## LaMnB4 (Pbam)
r2SCAN results
B 2p electron count per atom (filled states): 2.5
B 2p-band center vs. EF (occupied states): -4.01 eV

## Ac2MnS6Sc (P21/c, no. 14)
r2SCAN results
Mn 3d electron count per atom (filled states): 5.3
Mn 3d-band center vs. VBM (occupied states): -3.30 eV
Sc 3d electron count per atom (filled states): 1.6
Ac 6d electron count per atom (filled states): 1.8
Ac 5f electron count per atom (filled states): 0.5
Ac 5f-band center vs. VBM (occupied states): -2.80 eV

## Br6La4Si (Pbam, no. 55)
r2SCAN+rVV10 results
Br 4p electron count per atom (filled states): 5.3
Br 4p-band center vs. EF (occupied states): -4.87 eV

## CrFeNb2 (P4/mmm, no. 123)
r2SCAN results
Nb 4d electron count per atom (filled states): 4.3
Nb 4d-band center vs. EF (occupied states): -2.38 eV
Cr 3d electron count per atom (filled states): 5.2
Cr 3d-band center vs. EF (occupied states): -1.61 eV
Fe 3d electron count per atom (filled states): 6.8
Fe 3d-band center vs. EF (occupied states): -2.13 eV

## La3SnO6 (R-3)
r2SCAN results
La 5d electron count per atom (filled states): 1.2
La 5d-band center vs. VBM (occupied states): -3.23 eV
La 4f electron count per atom (filled states): 0.2
La 4f-band center vs. VBM (occupied states): -2.50 eV
Sn 5s electron count per atom (filled states): 1.2
Sn 5s-band center vs. VBM (occupied states): -4.98 eV

## C28H28Br2N2O12 (P-1, no. 2)
r2SCAN+rVV10 results
C 2p electron count per atom (filled states): 2.6
C 2p-band center vs. VBM (occupied states): -4.82 eV
H 1s electron count per atom (filled states): 0.6
H 1s-band center vs. VBM (occupied states): -6.12 eV
O 2p electron count per atom (filled states): 4.8
O 2p-band center vs. VBM (occupied states): -3.17 eV

## AsCu2 (P4/nmm, no. 129)
r2SCAN results
Cu 3d electron count per atom (filled states): 9.7
Cu 3d-band center vs. EF (occupied states): -3.28 eV
As 4s electron count per atom (filled states): 1.8
As 4s-band center vs. EF (occupied states): -11.43 eV
As 4p electron count per atom (filled states): 4.0
As 4p-band center vs. EF (occupied states): -4.06 eV

## GeN2SnY4 (P-6m2, no. 187)
r2SCAN results
Ge 4s electron count per atom (filled states): 1.5
Ge 4s-band center vs. EF (occupied states): -8.25 eV
Ge 4p electron count per atom (filled states): 2.9
Ge 4p-band center vs. EF (occupied states): -2.06 eV
N 2p electron count per atom (filled states): 4.1
N 2p-band center vs. EF (occupied states): -3.74 eV